compound & symmetry & case & theory & remark & m$_e$* [m₀] & measured \\
\hline
HfGe2SiO8 & Imm2 & at 4 GPa & r²SCAN & - & 0.34 & - \\
ordered In$_{0.5}$Al$_{0.5}$N & Cm, No. 8 & +3.6% [010] uniaxial strain, lateral dimensions fixed & r²SCAN & - & 0.18 & - \\
ZnSiN$_2$ & R3m, No. 160 & - & PBE+D3(BJ) & - & 0.22 & - \\
alpha-quartz GeO$_2$ & - & under uniaxial strain of +0.75% in the [1-100] direction & WC & - & 0.40 & - \\
Cs$_3$LuCl$_3$Br$_3$ & R3m, No. 160 & under an applied pressure of 0.5 GPa & GGA-PBEsol & - & 0.41 & - \\
ordered Sn$_{0.125}$Si$_{0.875}$C & Pm, No. 6 & under biaxial strain of +1.5% in the (001) plane, other dimensions fixed & GFN1-xTB (tight binding) & - & 0.60 & - \\
LiBaGaP$_2$ & I-4m2, No. 119 & under uniaxial strain of -1% in the [001] direction & GLLB-SC & - & 0.36 & - \\
Y4CdAs4S & R3m & - & GGA-PBE & - & 0.35 & - \\
BaSr2Hf3O9 & P4/mmm & - & optB88-vdW & - & 0.46 & - \\
Fe$_2$GeS$_2$Se & Pc, No. 7 & under uniaxial strain of -1.6% in the [001] direction & AM05 & - & 1.16 & - \\
ferroelectric orthorhombic ZrO$_2$ & - & - & GGA-PBEsol & doubtful & 1.82 & - \\
Sc$_6$Se$_2$Te$_7$ & C2/m, No. 12 & - & rSCAN & doubtful & 0.54 & - \\
NaLiTa2O6 & R3 & - & GGA-PBE & - & 0.91 & - \\
Pb$_2$ZrTiO$_6$ & P4/mmm, No. 123 & - & revPBE & doubtful & 0.79 & - \\
TiPt$_2$S$_2$Se$_4$ & - & sheet, -2% uniaxial strain along the shortest lattice vector & SCAN & doubtful & 0.42 & - \\
Pb$_2$HfTiO$_6$ & Pmm2, No. 25 & - & GGA-PBE & doubtful & 1.16 & - \\
CdZnGe2O6 & R3 & - & GGA-PBE & - & 0.18 & - \\
LuNbO$_4$ & P2$_1$, No. 4 & - & GGA-PBEsol & doubtful & 1.76 & - \\
HfZrGe$_2$O$_8$ & C2/m, No. 12 & lattice fixed to that of HfZrTi$_2$O$_8$ & GGA-PBEsol & - & 0.94 & - \\
zircon-type ScPO$_4$ & - & under uniaxial strain of +1.5% in the [110] direction & r²SCAN & doubtful & 2.60 & - \\
SrCaSn$_2$O$_6$ & P4/mmm, No. 123 & - & PW91 & - & 0.15 & - \\
TlGaSSe & P-6m2, No. 187 & - & r2SCAN+rVV10 & - & 0.11 & - \\
Li2NiP2O7 & Imma & - & PBE+U & - & 4.83 & - \\
Cs$_3$BrI$_2$ & P4/mmm, No. 123 & biaxially strained by +1.5% in the (001) plane & LAK & - & 0.50 & - \\
GeSi2N4 & Cc & +2% biaxial strain in the (001) plane & GGA-PBEsol & - & 0.39 & - \\
YGaAl$_4$N$_6$ & Cm, No. 8 & - & rSCAN & - & 0.29 & - \\
Ga6Se5S & - & sheet & SCAN & - & 0.19 & - \\
Ge3Si5 & Cm & - & r²SCAN & doubtful & 0.27 & - \\
2H-SiC & P63mc & +2.4% biaxial strain in the (10-10) plane, other dimensions held & GFN1-xTB (tight binding) & - & 0.57 & unstrained SiC (alpha, wurtzite, P63mc): electron mass = 0.6 m_e (300 K) \\
LiSbO$_2$ & P3m1, No. 156 & - & PBE+D3(BJ) & doubtful & 1.69 & - \\
ordered Si$_{0.5}$Ge$_{0.5}$ & R-3m, No. 166 & under uniaxial strain of +1% in the [0001] direction & revPBE & - & 0.20 & - \\
ordered W$_{0.5}$Mo$_{0.5}$Te$_2$ & P-3m1, No. 164 & under biaxial strain of +2% in the (0001) plane, other dimensions fixed & rev-vdW-DF2 & - & 0.78 & - \\